r²SCAN+rVV10 with PBEsol's Born charges and ε∞ gives Ruddlesden-Popper Sr4Ti3O10 with 1 La_Sr + 1 Sc_Ti in a supercell of 2 formula units (lowest-energy configuration found, zero stress, SG P1, ideal RP axes a ≤ b, single-domain, 0 K, strain held fixed) (remark: this method missed its lab check; the Ruddlesden-Popper cell can't hold tilts that may lower it; the cell is polar, so this may be a frozen ferroelectric's response) an average static permittivity ⟨ε_s⟩ of 90.2, a static relative permittivity along the a axis of 135, a static relative permittivity along the b axis of 106 and a zero-frequency relative permittivity for E ∥ c of 30.3. r²SCAN+rVV10 gives a Si atom (in Cl3Si; bonded to 3 Cl, and to O of the surface) of the adsorbed product of the step Si2Cl6 → SiCl3* + SiCl3* (SiCl3 = trichlorosilyl) on unfunctionalized (10-10) face of ZnO in the wurtzite structure (adsorbate coverage of 0.75 per nm²) (remark: the product may have lower forms) a minimum bond distance r_min(Si–Cl) of 2.02 Å, a longest Si–Cl bond length of 2.10 Å, an adsorbate–surface Si–O bond length of 1.59 Å and a height h above the top non-H atom of the adsorbate-free slab of 1.8 Å. B2GP-PLYP-D3(BJ)//ωB97X-D3(BJ) predicts that the gas-phase dissociative electron attachment e⁻ + TiCl4(thf) → TiCl3(thf)⁻ + Cl (thf: tetrahydrofuran) (remark: not checked against measurements) has a thermochemical threshold E_th(0 K) of 1.98 eV. ωB97X-D3(BJ) gives gaseous Pt(CO)2(NCMe) (name: (acetonitrile)dicarbonylplatinum) a shortest distance from the central platinum atom to a ligand carbon atom of 1.901 Å, a longest center-to-ligand Pt–C distance of 1.974 Å, a distance between the platinum and nitrogen atoms of 2.133 Å, a θ(C–Pt–C) of 107 deg, a smallest ∠(C–Pt–N) of 107 deg and a widest C–Pt–N angle of 146 deg. RPBE at r²SCAN's lattice gives the vacancy-H pair (Va_Ge–H_i) in rutile GeO2 in #136 (charge -3, Cs symmetry, local vibrational mode: the 2nd highest of 2, a bend or wag of H across its bond to O) an ω_harm of 1185 1/cm. r2SCAN gives a 180° domain wall on the (010) plane of Pca2_1 HfO2 (wall locally of Pbca type (tetragonal component reversed, polar layers in register), lattice strain 0% along a and -3% along b, transverse to the polar axis) (remark: not checked against measurements) a DW motion barrier for a uniform one-step displacement of the whole wall, O confined to its cation tetrahedron of 632.8 mJ/m² and a ΔP across the wall (O staying in its cation tetrahedron) of 114.9 μC/cm². harmonic transition-state theory on optB88-vdW//rev-vdW-DF2 predicts that the reaction H2O2* → OOH* + H* on Rh(111) precovered with 3.0 PF3 per nm² (1.01 nm² cell) (remark: the same calculation in rev-vdW-DF2 missed its lab check on clean surfaces' barriers; any barrier to entering the layer is left out; only an estimate, as no saddle converged; further bonds break past the saddle) has a log10 of the reactive uptake coefficient at 300 °C, excluding site blocking by the layer of -0.5. r²SCAN with half a core hole gives an O atom (neighbours Ga at 1.82 Å (which has 4 O), Ga at 1.89 Å (5 O), Zn at 2.01 Å (5 O)) in amorphous InGaZnO4 with a low mass density of 5.53 g cm⁻³ (pristine, quenched model 6, 1 eV broadening, energies calibrated against the measured ZnO peak) (remark: not checked against measurements; a learned potential made the glass) a peak absorption cross section at the oxygen K edge (1st peak out of 2) of 1.20 Mb and an oxygen K-edge photoabsorption cross section at peak 2 of 2 of 0.50 Mb. HSE06 on r²SCAN geometries gives a Zn atom (bonded to 4 O; 3.01 Å from the defect) at an O vacancy holding one H (charge -1; as H on metal; the missing O was bonded to 1 Ga and 2 Zn; nearest metals Ga at 1.5 Å, Zn at 1.5 Å, Zn at 1.9 Å, Zn at 3.1 Å and Zn at 3.2 Å) in amorphous gallium zinc oxide with an atomic Ga:Zn ratio of 1:5 (remark: such values missed their lab check; a learned potential made the glass; it may ionize in a larger cell; metals trap two of the electrons, and in HSE06 such forms are almost never as stable as charge +1) a C_Q(⁶⁷Zn) of 31.0 MHz. PBEsol ΔSCF on HSE06+D3(BJ) geometries gives a Hf atom (bonded to 5 O at 2.00 to 2.29 Å and 1 Hf at 3.79 Å; 2.0 Å from the defect's centre; 5.5 Å into the amorphous HfO2 from the interface) at an O vacancy (charge 0; 4.2 Å into the amorphous HfO2 from the interface) in a stack of amorphous HfO2 on monolayer WS2 (remark: atoms' shifts narrowly missed their lab check; one small model of the interface; the frozen core made Hf's shifts 21% too large in test molecules) a ΔE_B(Hf 4f) relative to the same atom in the defect-free system of -0.33 eV, a Hf 4f core-level shift in the initial-state approximation, with respect to the same atom in the absence of the defect of 0.15 eV and a final-state relaxation contribution to the Hf 4f BE shift vs. the same atom with no defect of -0.48 eV. r²SCAN+rVV10 on rescaled r²SCAN geometries gives S at an interstitial site (S_i) in TaN in #189 (S kicks out one N and occupies its site, H2S and H2 partial pressures of 1 bar each, neglecting compound formation) (remark: not checked against measurements; the small cell strains the interstitial, raising its energy) a log10 of the sulfur solubility (atoms per host atom) at 100 °C of -63.4, a log10 of the sulfur solubility (atoms per host atom) at 400 °C of -36.3 and a log10 of the sulfur solubility (atoms per host atom) at 800 °C of -23.6. r²SCAN on r²SCAN+rVV10 geometries predicts that an O atom (in C3CoNO4; bonded to C and Co) of reacted Co(CO)3(NO) (split into C2CoNO3 (on Ir) and CO (on Ir and O)) on Ir(111) slab with a p(2×2) array of O adatoms in threefold fcc positions (¼ monolayer) (adsorbate coverage of 0.98 per nm²) (remark: other products may be lower) has a Bader charge on O in the ground state of -1.13 e, a final-state partial charge on O from Bader analysis, including the charge of the core hole of -0.73 e and a core-hole-induced increase in the adsorbate's Bader electron count (overestimates CT) of 0.86. r²SCAN-D4//ωB97X-D3(BJ) gives the product complex of the gas-phase abstraction TaH3Cp2 + Br → TaH2Cp2 + HBr (spin doublet) (remark: not checked against measurements; strong spin-orbit coupling is left out) an enthalpy at 298 K with respect to the infinitely separated reactants of -146.5 kJ mol⁻¹. HSE06 ΔSCF predicts that a Si atom (bonded to 1 O at 1.69 Å and 3 Si at 2.34 to 2.54 Å; 1.3 Å from the defect's centre; 0.5 Å into the Si from the Si/SiO2 interface at the channel's lower face) at an O vacancy (charge 0; 0.2 Å into the Si from the Si/SiO2 interface at the channel's lower face) in a stack of (001) silicon with HfO2 over an interlayer of SiO2 (remark: atoms' shifts narrowly missed their lab check; one small model of the interface; the frozen core made Si's shifts 12% too large in test molecules) has a ΔE_B(Si 2p) relative to the same atom in the defect-free system of -0.64 eV. r2SCAN predicts that a Ga atom (bonded to 4 O; 3.65 Å from the defect) at an O vacancy holding one H (charge +1; as H on metal; the missing O was bonded to 1 Ga and 3 Zn; nearest metals Zn at 2.0 Å, Zn at 2.0 Å, Ga at 2.1 Å, Zn at 2.1 Å and Ga at 3.2 Å) in amorphous gallium zinc oxide with an atomic Ga:Zn ratio of 1:1 (remark: such values missed their lab check; a learned potential made the glass) has a gallium-71 quadrupolar coupling C_Q of 22.5 MHz and an asymmetry η_Q of the quadrupole coupling tensor of 0.32. r2SCAN predicts that an interstitial O2 molecule in amorphous In-Ga-Zn oxide (In:Ga:Zn = 2:1:3) (charge 0, as a triplet O2 molecule, with O bonded to no metal, and O bonded to Zn at 2.39 Å) (remark: a learned potential made the glass) has an internuclear separation of the bonded O–O pair of 1.237 Å, a highest harmonic frequency from a partial Hessian of the defect atoms only of 1353 1/cm and a Bader charge averaged over those O atoms of -0.14 e. r²SCAN with semicore states predicts that a Ga atom (bonded to 5 O at 1.85 to 1.99 Å) in amorphous InGaZnO_x (In/Ga/Zn molar ratio 2/3/1) (pristine structure from quench run 4) (remark: such values missed their lab check; a learned potential made the glass; the sign means little, as η is near 1) has a gallium-71 quadrupolar coupling C_Q of -8.1 MHz. r2SCAN gives (100) cleavage through a layer of interstitial B in Cu in #225 (Γ_B = 3.92 nm⁻² (1 per 4 primitive 2D cells), cell charge q = 0, cleaved between atomic planes spaced by 1.79 Å) (remark: not checked against measurements) a change in work of separation per B solute atom vs. the undoped crystal, without surface relaxation of -0.65 eV, a critical cleavage stress σ_c for rigid separation of 22.3 GPa and a relative change in peak traction with respect to the pure crystal of -5.3 %. HSE06 on r²SCAN geometries predicts that heavily doped ZnSe (F-43m) with 3.12% substitution of Zn by Li ([Li] = 6.9×10²⁰ cm⁻³) (periodically repeated neutral dopants, lattice constants fixed at the undoped r2SCAN values, no SOC) (remark: not checked against measurements) has an E_V − E_F of 0.145 eV and a depth of the Fermi level below the CBM of 2.561 eV. r2SCAN gives an In atom (with a share of the trapped electrons; neighbours O at 2.13, 2.18, 2.31, 2.39 and 2.46 Å; nearest metal Zn at 2.77 Å; 3.63 Å from the defect) at interstitial H (charge -1; as a hydroxyl; nearest metals Zn at 2.4 Å, Zn at 2.4 Å, Zn at 2.5 Å, Zn at 2.8 Å and In at 2.9 Å) in amorphous InGaZnO_x (In/Ga/Zn molar ratio 1/1/2) (remark: a learned potential made the glass; it may ionize in a larger cell; metals trap two of the electrons, and in HSE06 such forms are almost never as stable as charge +1; includes a lasting rearrangement of the glass) an excess s-electron population in the atomic sphere over that of the same atom in the absence of the defect of 0.11. HSE06 gives the Li-Mn pair (Li_Ga–Mn_Ga) in GaN (charge -2, spin 2, about Cs symmetry, nucleus: Ga with 4 N at 1.93 to 1.96 Å, 3.23 Å from the atom with the most spin, mean of 2 alike) a ⁶⁹Ga quadrupolar coupling constant C_Q of -7.28 MHz, an asymmetry of the EFG tensor of 0.34, an integrated spin magnetization in the atom's Voronoi volume of 0.008 electrons, a site-projected net spin of s character (PAW sphere) of 0.003 electrons, a net p-electron spin within the atom's projector augmented-wave sphere of 0.003 electrons and a N_d↑ − N_d↓ in the atom's PAW sphere of 0.002 electrons. r²SCAN+rVV10 gives the reaction O-H* + InMe3 → O-InMe2* + CH4 (first ligand exchange) on 4H-SiC(0001), with one OH on each top Si atom (0.98 nm² cell) (remark: on the hexagonally stacked one of this polytype's two terraces) a ΔZPE (adsorbed reactants → transition state) of -0.12 eV, a zero-point vibrational energy (ZPVE) correction to the transition state energy with respect to the isolated reactants of -0.05 eV, a ZPE contribution to the adsorption energy of the intact reactant of 0.06 eV and a ΔZPVE from isolated reactants to isolated products of 0.04 eV. DD-PBE0 on r²SCAN geometries gives an extra W atom in amorphous hydrogenated SiC (SiC:H) containing 42% H (in the 0 charge state, mean over the most stable site of each cell) (remark: not checked against measurements; the glass is a bond-switching model) a solution energy referenced to the isolated W atom of -4.40 eV. HSE06 (relaxed in HSE06) + transition-state theory with r²SCAN prefactors predicts that an O vacancy with one H inside, in amorphous SnZnO (cation ratio Sn:Zn = 1:1) (site-averaged) (remark: a learned potential made the glass; not checked against measurements; only 4 of 12 sites gave a value) has an order of magnitude (log10) of the per-second rate of the lowest-barrier H hop among the metals at 100 °C, charge state +1 of -2.1, an order of magnitude (log10) of the per-second rate of the lowest-barrier H hop among the metals at 250 °C, charge state +1 of 2.2 and an order of magnitude (log10) of the per-second rate of the lowest-barrier H hop among the metals at 400 °C, charge state +1 of 4.6. r2SCAN predicts that an O atom (bonded to 1 Ga and 2 Zn; 3.09 Å from the defect) at interstitial H (charge -1; as a hydroxyl; nearest metals Zn at 2.4 Å, Zn at 2.5 Å, Ga at 2.6 Å, Zn at 2.7 Å and Ga at 3.2 Å) in amorphous gallium zinc oxide with an atomic Ga:Zn ratio of 1:2 (remark: such values missed their lab check; a learned potential made the glass; the structure isn't a minimum in HSE06; metals trap two of the electrons, and in HSE06 such forms are almost never as stable as charge +1; includes a lasting rearrangement of the glass) has a C_Q(¹⁷O) of 3.32 MHz and an asymmetry η_Q of the quadrupole coupling tensor of 0.45. RPBE//r²SCAN+rVV10 gives the removal of one surface atom as InI3(g) on InP(110) + 10.9 I/nm² (adsorbed on the bare surface) (surface area of 1.47 nm² per cell) (remark: not checked against measurements; a rebuilt layer, which a real surface needn't reach; an upper bound) a ΔE_rem (minimum over sites found, any ligands supplied by the surface) of -1.27 eV. CCSD(T)//ωB97X-D3(BJ) predicts that the gas-phase reaction MoCl4 + CH3SH → Mo(CH3S)Cl3 + HCl (remark: the same calculation in ωB97M-V missed its lab check on transition metals' reaction enthalpies) has an enthalpy of reaction at 298 K of 6.1 kJ mol⁻¹. harmonic transition-state theory on r²SCAN+rVV10//rev-vdW-DF2 gives *H2O → *OH + *H on the Si/Ti-terminated Ti5Si3(0001) facet (remark: the same calculation in rev-vdW-DF2 missed its lab check on barriers; run without spin, with rev-vdW-DF2's change with spin added; the program warned about an electronic state) a log10(k_f/s⁻¹) at 200 °C of 10.3, a log10(k_f/s⁻¹) at 300 °C of 10.7, a log10(k_f/s⁻¹) at 400 °C of 10.9, a log10 of the reverse reaction rate per site in s⁻¹ at unit coverages and 300 °C of -14.6 and a log10 of the reaction probability per gas-surface collision at 300 °C of 0.0. LAK on r²SCAN geometries gives a Zn atom (neighbours O at 1.97, 1.98 and 1.99 Å; H at 1.68 Å; nearest metal Ga at 2.89 Å; 1.68 Å from the defect) at interstitial H (charge -1; as H on metal; nearest metals Zn at 1.7 Å, Zn at 1.7 Å, Ga at 2.6 Å, Ga at 3.0 Å and Zn at 3.6 Å) in amorphous InGaZnO_x (In/Ga/Zn molar ratio 1/3/2) (remark: such values missed their lab check; a learned potential made the glass; usually not the lowest form at this charge) a C_Q(⁶⁷Zn) of 20.7 MHz and an asymmetry η_Q of the quadrupole coupling tensor of 0.47. HSE06 predicts that the Si-Ti pair (Si_Zr–Ti_Zr) in monoclinic ZrO2 in #14 (energetically preferred configuration in each charge state) (remark: not checked against measurements) has a change in defect formation energy at -1.5% volumetric strain under hydrostatic deformation, charge state 0 of -63 meV, a change in defect formation energy at +1.5% volumetric strain under hydrostatic deformation, charge state 0 of 48 meV, a formation enthalpy change of the defect in charge state 0 with -2% equibiaxial strain in the (001) plane of -568 meV, a formation enthalpy change of the defect in charge state 0 with +2% equibiaxial strain in the (001) plane of 299 meV, a strain-induced shift in formation energy for charge state q = 0, uniaxial stress along [100], ε = -1% of -52 meV and a strain-induced shift in formation energy for charge state q = 0, uniaxial stress along [100], ε = +1% of 50 meV. PBEsol predicts that the band of the torsion of CH3 bonded to N (the higher in wavenumber of 2 such; 6 modes per cell) at the reacting site after the step Ta(NMe2)5 → Ta(NMe2)4* + NMe2* on bare Ru(0001) (1.0 nm² cell) (remark: such values missed their lab check in r2SCAN+rVV10; another conformer than in r2SCAN+rVV10; the product may have lower forms) has an intensity-weighted band centre (harmonic) of 380 1/cm. optB88-vdW//rev-vdW-DF2 predicts that Ni(tmeda)Cl2 adsorbed on Al/Ni-terminated NiAl(110) precovered with 5.5 C2H5 per nm² (1.64 nm² cell, tmeda: tetramethylethylenediamine) (remark: the same calculation in rev-vdW-DF2 missed its lab check on clean surfaces; the layer has a lower arrangement that the search missed; the search may have missed a lower arrangement of the layer) has an adsorption energy ΔE_ads (exothermic negative) of -1.24 eV and a ΔE_ads relative to the clean surface (positive = weaker adsorption) of 0.53 eV.